formula	symmetry	system	method	remark	energy of substitution [eV]
InGaAl2O6	R3	Sn substituting for Al (site 2 of 2), 1 in 8	DFT (PBE)	-	5.33
BaPbZr2O6	Pmm2	point defect Lu_Ba, 1 in every 4 substituted	DFT (PBE)	-	1.36
Sr2HfSnO6	C2/m	point defect Al_Sn, 1 in every 4 substituted	DFT (PBEsol)	-	-1.17
HfZrSe2Te2	P-3m1	point defect In_Hf, 1 in every 4 substituted	PET-OMat-S (machine-learned potential)	doubtful: it includes the strain energy of another functional's geometry	2.59
YNiAl	P31m	point defect Cu_Ni (9-fold site), 1 in every 9 substituted	SevenNet-l3i5 (machine-learned potential)	-	0.43
RbFe2As2	I4/mmm	point defect Sr_Rb, 1 in every 5 substituted	DFT (PBEsol)	-	-0.96
Mg4GeSiO8	P3m1	point defect Li_Mg (site 2 of 2), 1 in every 8 substituted	PET-OMat-S (machine-learned potential)	-	3.77
Rb	Im-3m	potassium substitutional, 1 in 32	rev-vdW-DF2	doubtful: it includes the strain energy of another functional's geometry	0.02
L11 PtPd	R-3m	Au substituting for Pt, 1 in 16	DFT (r2SCAN)	doubtful: it includes the strain energy of another functional's geometry	0.24
Sc5GaN6	P-3m1	Ti substituting for Sc (site 3 of 3), 1 in 20	DFT (PBEsol)	doubtful	-0.01
Na2LiGaAs2	Cmce	Ge substituting for As (site 1 of 2), 1 in 8	BLYP+D3	doubtful: it includes the strain energy of another functional's geometry	1.64
Ba2NaOsO6	Fm-3m	point defect Zr_Ba, 1 in every 8 substituted	DFT (PBE)	-	-0.89